Calculated properties

| formula | system | theory | remark | result |
|---|---|---|---|---|
| amorphous InGaZnO4 (cooled at 3 K/ps) | defect-free | HSE06 on r2SCAN geometries | such values missed their lab check; a learned potential made the glass | ¹⁷O ⟨abs(C_Q)⟩ (mean over 7 quenched cells) 3.79 MHz; mean absolute ¹⁷O quadrupolar coupling constant C_Q (minimum of 7 quenched samples) 3.47 MHz; mean absolute ¹⁷O quadrupolar coupling constant C_Q (maximum of 7 quenched samples) 4.00 MHz; scatter (1σ) of the mean size of the quadrupole coupling C_Q of ¹⁷O (over 7 quenched samples) 0.17 MHz; mean size of the quadrupole coupling C_Q of ⁶⁷Zn (mean over 7 quenched samples) 22.3 MHz; mean size of the quadrupole coupling C_Q of ⁶⁷Zn (lowest of 7 quenched samples) 21.3 MHz |
| antimony-doped ZrO2, monoclinic P21/c polymorph, 12.5% cation-site substitution, 3.12% of O sites vacant as compensation | fully relaxed Zr28Sb4O62 supercell, one special quasi-random structure | r2SCAN+rVV10 | not checked against measurements | smallest pseudocubic lattice constant 5.175 Å; second-longest pseudocubic lattice parameter 5.192 Å; longest pseudocubic lattice constant 5.401 Å |